Compound, Symmetry, Case, Theory, Remark, Result
Si (elemental silicon), -, "complex formed by substitutional Sn and substitutional Te, charge +1, spin 1/2, about C3v symmetry, nucleus: Si with 3 Si at 2.33 to 2.34 Å and 1 Te at 2.63 Å, with the most spin, mean of 3 alike", PBEsol on HSE06 geometries, probably depends on the cell's size, site spin magnetisation (Voronoi-cell integration) 0.075 electrons
tetragonal ZrSiO4 (zirconium(IV) silicate), #141, "La substitutional on Zr, charge 0, spin 1/2, about C1 symmetry, nucleus: La with 8 O at 2.32 to 2.48 Å, part of the defect, 4.87 Å from the atom with the most spin", DD-PBE0 on HSE06 geometries, the defect's images may have set the spin's place, site spin magnetisation (Voronoi-cell integration) 0.004 electrons
monoclinic HfO2, P21/c, "Si on Hf's site next to W on Hf's site, charge -2, spin 1, about C1 symmetry, nucleus: W with 6 O at 2.02 to 2.24 Å, part of the defect and with the most spin", DD-PBE0 on HSE06 geometries, may be spin-contaminated, site spin magnetisation (Voronoi-cell integration) 2.250 electrons
3C-carborundum, #216, "Mn substitutional on Si, 3C polytype, charge -2, spin 5/2, about Td symmetry, nucleus: Si with 4 C at 1.82 to 1.90 Å, 3.08 Å from the atom with the most spin, mean of 12 alike", r²SCAN on HSE06 geometries, -, site spin magnetisation (Voronoi-cell integration) 0.027 electrons
GaN (gallium mononitride), -, "complex formed by a Fe substitutional on Ga and an In substitutional on Ga, charge +1, spin 2, about Cs symmetry, nucleus: Fe with 4 N at 1.89 to 1.94 Å, part of the defect and with the most spin", r²SCAN on HSE06 geometries, -, site spin magnetisation (Voronoi-cell integration) 3.553 electrons
hexagonal La2O3, P-3m1, "Al on La's site next to a vacancy of O, charge +1, spin 1/2, on the O site with 6 La at a mean 2.73 Å, about Cs symmetry, nucleus: La with 6 O at 2.34 to 2.70 Å, with the most spin", hybrid DFT (HSE06), -, site spin magnetisation (Voronoi-cell integration) 0.180 electrons; s-orbital spin population in the atom's PAW sphere 0.005 electrons; p-orbital spin population in the atom's PAW sphere 0.013 electrons; atomic d spin population ρd (PAW sphere) 0.028 electrons; f-orbital spin population in the atom's PAW sphere 0.008 electrons
α-quartz silicon(IV) oxide, #154, "complex formed by a Ga substitutional on Si and a Ge substitutional on Si, charge +1, spin 1, about C1 symmetry, nucleus: Si with 4 O at 1.58 to 1.70 Å, 3.57 Å from the atom with the most spin", PBEsol on HSE06 geometries, not a gapped ground state in this method, site spin magnetisation (Voronoi-cell integration) -0.010 electrons
zinc-blende GaAs, F-43m, "interstitial Fe, charge +1, spin 3/2, about C3v symmetry, nucleus: Ga with 4 As at 2.45 to 2.47 Å, 4.75 Å from the atom with the most spin, mean of 3 alike", hybrid DFT (HSE06), -, site spin magnetisation (Voronoi-cell integration) 0.006 electrons; s-orbital spin population in the atom's PAW sphere 0.002 electrons; p-orbital spin population in the atom's PAW sphere 0.005 electrons
c-boron nitride, -, "Ni substitutional on B, charge 0, spin 3/2, about Td symmetry, nucleus: B with 4 N at 1.53 to 1.58 Å, 2.6 Å from the atom with the most spin, mean of 12 alike", hybrid DFT (HSE06), -, site spin magnetisation (Voronoi-cell integration) 0.003 electrons; s-orbital spin population in the atom's PAW sphere -0.001 electrons; p-orbital spin population in the atom's PAW sphere -0.003 electrons
C, Fd-3m, "Ge on C's site next to O on C's site, charge +1, spin 1/2, about Cs symmetry, nucleus: C with 4 C at 1.48 to 1.55 Å, 1.48 Å from the atom with the most spin, mean of 2 alike", r²SCAN on HSE06 geometries, -, site spin magnetisation (Voronoi-cell integration) -0.004 electrons
baddeleyite (zirconium(IV) oxide), -, "W substitutional on Zr, charge 0, spin 1, about C1 symmetry, nucleus: Zr with 7 O at 2.05 to 2.28 Å, 3.44 Å from the atom with the most spin", PBEsol on HSE06 geometries, -, site spin magnetisation (Voronoi-cell integration) 0.016 electrons
GaP (gallium monophosphide), -, "Zr substitutional on Ga, charge -1, spin 1, about Td symmetry, nucleus: Zr with 4 P at 2.51 to 2.52 Å, part of the defect and with the most spin", r²SCAN on HSE06 geometries, -, site spin magnetisation (Voronoi-cell integration) 1.059 electrons
HfZrO4 (hafnium zirconate), #7, "complex formed by an Al substitutional on Zr and an Y substitutional on Hf, polar orthorhombic phase, Hf and Zr in alternate (001) planes, charge -1, spin 1/2, about C1 symmetry, nucleus: Hf with 7 O at 2.01 to 2.29 Å, 3.22 Å from the atom with the most spin", DD-PBE0 on HSE06 geometries, this charge is never the stable one, site spin magnetisation (Voronoi-cell integration) -0.003 electrons
hafnon (hafnium(IV) silicate), -, "complex formed by an Al substitutional on Si and a F substitutional on O, charge -1, spin 1/2, about Cs symmetry, nucleus: Si with 4 O at 1.60 to 1.63 Å, 3.64 Å from the atom with the most spin, mean of 2 alike", DD-PBE0 on HSE06 geometries, this charge is never the stable one, site spin magnetisation (Voronoi-cell integration) 0.008 electrons
tetragonal strontium titanium trioxide, #140, "Pd substitutional on Ti, charge -1, spin 1/2, about C1 symmetry, nucleus: Ti with 6 O at 1.80 to 2.06 Å, 3.91 Å from the atom with the most spin", hybrid DFT (HSE06), some of the distortion may be the host's own, site spin magnetisation (Voronoi-cell integration) 0.030 electrons; s-orbital spin population in the atom's PAW sphere 0.003 electrons; p-orbital spin population in the atom's PAW sphere 0.005 electrons; atomic d spin population ρd (PAW sphere) 0.031 electrons
AlN (aluminium nitride), -, "complex formed by a Ga substitutional on Al and a Ti substitutional on Al, charge 0, spin 1/2, about C1 symmetry, nucleus: Ti with 4 N at 1.96 to 2.05 Å, part of the defect and with the most spin", DD-PBE0 on HSE06 geometries, -, site spin magnetisation (Voronoi-cell integration) 0.870 electrons
InP (indium monophosphide), -, "complex formed by a Mg substitutional on In and a vacant P site, charge +1, spin 1/2, about C3v symmetry, nucleus: P with 4 In at 2.52 to 2.59 Å, 2.52 Å from the atom with the most spin, mean of 6 alike", DD-PBE0 on HSE06 geometries, this charge is never the stable one, site spin magnetisation (Voronoi-cell integration) 0.018 electrons
cubic Y2O3, Ia-3, "Mn on Y's site, charge +1, spin 3/2, on the Y site with 6 O at a mean 2.28 Å, about S6 symmetry, nucleus: Mn with 6 O at 1.99 to 2.00 Å, part of the defect and with the most spin", r²SCAN on HSE06 geometries, -, site spin magnetisation (Voronoi-cell integration) 3.016 electrons
β-Si3N4, P63/m, "Ge on Si's site next to Ge on Si's site, charge -1, spin 1/2, about C1 symmetry, nucleus: Ge with 4 N at 1.87 to 1.93 Å, part of the defect and with the most spin", r²SCAN on HSE06 geometries, this charge is never the stable one, site spin magnetisation (Voronoi-cell integration) 0.347 electrons
monoclinic InGaZnO4 (indium gallium zinc oxide), #10, "complex formed by a W substitutional on In and Zn on the Ga site, Ga and Zn ordered in rows, charge +1, spin 1/2, on the In site with 6 O at a mean 2.19 Å, about C1 symmetry, nucleus: W with 6 O at 1.87 to 2.07 Å, part of the defect and with the most spin", hybrid DFT (HSE06), -, site spin magnetisation (Voronoi-cell integration) 0.768 electrons; s-orbital spin population in the atom's PAW sphere 0.059 electrons; p-orbital spin population in the atom's PAW sphere 0.002 electrons; atomic d spin population ρd (PAW sphere) 0.744 electrons; f-orbital spin population in the atom's PAW sphere 0.001 electrons
MgO (magnesium monoxide), -, "Pd substitutional on Mg, charge -1, spin 1/2, about D4h symmetry, nucleus: Pd with 6 O at 2.24 to 2.38 Å, part of the defect and with the most spin", r²SCAN on HSE06 geometries, -, site spin magnetisation (Voronoi-cell integration) 0.752 electrons
alpha-aluminum(III) oxide, #167, "Mn substitutional on Al, charge +1, spin 3/2, about C3 symmetry, nucleus: Al with 6 O at 1.85 to 1.96 Å, 3.28 Å from the atom with the most spin, mean of 3 alike", r²SCAN on HSE06 geometries, -, site spin magnetisation (Voronoi-cell integration) 0.003 electrons
zinc-blende SiGe, -, "Mn substitutional on Si, an ordered alloy, charge -1, spin 2, about Cs symmetry, nucleus: Si with 4 Ge at 2.36 to 2.41 Å, 3.99 Å from the atom with the most spin, mean of 2 alike", hybrid DFT (HSE06), may be spin-contaminated, site spin magnetisation (Voronoi-cell integration) 0.014 electrons; s-orbital spin population in the atom's PAW sphere 0.002 electrons; p-orbital spin population in the atom's PAW sphere 0.004 electrons
Ge (germanium), -, "substitutional Cu, at the measured lattice, charge 0, spin 1/2, about Cs symmetry, nucleus: Ge with 1 Cu at 2.36 Å and 3 Ge at 2.43 to 2.48 Å, 2.36 Å from the atom with the most spin, mean of 2 alike", hybrid DFT (HSE06), probably depends on the cell's size; sensitive to the k-mesh, site spin magnetisation (Voronoi-cell integration) 0.136 electrons; s-orbital spin population in the atom's PAW sphere 0.013 electrons; p-orbital spin population in the atom's PAW sphere 0.074 electrons; atomic d spin population ρd (PAW sphere) 0.001 electrons